Calculated properties

A Ta–N defect pair (Ta_Hf–N_i) in monoclinic hafnium dioxide (No. 14) (charge +1, spin 1/2, about C1 symmetry, nucleus: Ta with 7 O at 2.00 to 2.27 Å and 1 N at 2.10 Å, part of the defect, 2.1 Å from the atom with the most spin) was studied in DD-PBE0 on HSE06 geometries (remark: transition-metal guests' couplings missed their lab check; this charge is never the stable one; the isotropic part lacks core polarization), where its ¹⁸¹Ta anisotropic hyperfine parameter b (A∥ = a + 2b) equals 1.67 MHz.